DFT-r2SCAN gives La₅Cu₅O₁₃ [P4/m] a mean Bader charge (La) of 2.14 e, a mean Bader charge (Cu) of 1.13 e and a mean Bader charge (O) of -1.26 e.
r2SCAN+SOC gives SbS₈Cl₃ [P-1] a valence spin splitting of 0.00 meV, a valence spin splitting coefficient α of 0.00 eV Å, a conduction spin splitting of 0.00 meV and a conduction spin splitting coefficient α of 0.00 eV Å.